First-principles data

InCuBeSe3 [Cm, #8], lattice fixed to that of BeCuGaSe3 by PBE0 -> calculated energy gap 2.3 eV
CeAg2CsCl6 [R3, #146] by MGGAC -> maximum atom-resolved spin moment 1.041 Bohr magnetons
ilmenite-type SnZnO3 by HSE06 hybrid DFT (remark: without LO-TO splitting) -> ω_max(Γ) 646 1/cm
InMg3Ba2 [R-3m, #166], lattice fixed to that of Ba2Mg3Al by r2SCAN meta-GGA (remark: without LO-TO splitting) -> ω_max(Γ) 227 1/cm